First-principles data

At the harmonic transition-state theory on r²SCAN+rVV10//rev-vdW-DF2 level, CCN* → CN* + C* on Si-terminated NiSi2(111) (remark: the same calculation in rev-vdW-DF2 missed its lab check on barriers) shows a log10 k_f(200 °C) in s⁻¹ of -10.0, a log10 k_f(300 °C) in s⁻¹ of -5.8, a log10 k_f(400 °C) in s⁻¹ of -2.8 and a log10 of the reverse rate constant in s⁻¹ at 300 °C, per site at unit coverages of 5.2.
At the optB88-vdW//rev-vdW-DF2 level, the elementary step *AlH3(N(CH3)3) → *AlH3 + *N(CH3)3 on the Al termination of Al3Ti(110) (remark: the same calculation in rev-vdW-DF2 missed its lab check) shows an activation energy from the adsorbed reactant of 0.54 eV and a transition-state energy referenced to the vapor-phase reactant of -0.84 eV.